crystal & symmetry & functional & bulk elastic modulus [GPa] \\
\hline
PdCuZnAl & P4mm & PET-OMat-S (machine-learned potential) & 125 \\
Ga$_{6}$PAs$_{5}$ & No. 156 & GGA-PBEsol & 72 \\
KNaLi$_{2}$Be$_{4}$Sb$_{3}$P & No. 8 & PET-OMAD-S (machine-learned potential) & 40 \\
Co3PtSi8 & Pm-3m & HSE & 199 \\